{"compound": "cubic Pd₃Sc", "space_group": "Pm3̄m", "system": "at the lattice parameters of TiPd₃", "method": "rev-vdW-DF2", "average DOS within approximately ±0.2 eV of the Fermi level [states/eV per atom]": 0.669, "average Fermi velocity [10⁵ m/s]": 3.750}